First-principles data

At the PBEsol ΔSCF on r2SCAN+rVV10 geometries level, a C atom (in C5H15N2Si; bonded to 3 H and Si) of reacted SiMe2(NMe2)2 (split into C5H15N2Si (on Mo) and CH3 (on Mo)) on bare Mo(110) slab (surface coverage 0.89 nm⁻²) (remark: its lab check passed, but had no case like this; other products may be lower) shows an E<sub>B</sub>(C 1s) (E<sub>F</sub> = 0, calibrated to one experimental line) of 284.00 eV.
According to PBEsol on r2SCAN+rVV10 geometries, a substrate-free HfO<sub>2</sub> film with a thickness of 8 cation layers, cut parallel to the (110) plane of the polar Pca21 crystal (bulk P ∥ c, clean slab) (remark: not checked against measurements) has a surface energy σ (mean of both faces) of 1.68 J/m², an excess energy over the monoclinic bulk crystal (space group P21/c) of 538.8 meV per cation, a parent bulk phase energy with the monoclinic (P21/c) bulk set to zero of 60.0 meV per cation and an absolute electrostatic potential energy difference between the vacuum regions on either side of the slab of 0.01 eV.
According to ωB97M-V//r2SCAN+rVV10, bis(ethylcyclopentadienyl)ruthenium adsorbed on a full inhibitor layer of (diethylamino)trimethylsilane (bound by SiMe3(NEt2) + H* → SiC3H9* + C4H11N; 2.8 per nm²), less one molecule per cell, on amorphous SiO<sub>2</sub> with 4.1 OH per 100 Å² of surface (supercell area of 1.45 nm²) (remark: not checked against measurements; one patch of a glass that a learned potential made; the slab has a lower form) has an energy of molecular adsorption, with negative values meaning bound of -0.94 eV.
At the PBE0-D3(BJ)//ωB97X-D3(BJ) level, gaseous ZrCl(NH2) (name: amidochlorozirconium) (remark: not checked against measurements) shows a VDE (anion) of 0.88 eV.